Simulation summary

Ti$_{2}$TaVC$_{4}$ (C2/m, monoclinic); DFT (PBEsol); volume per atom: 9.9 Å3/atom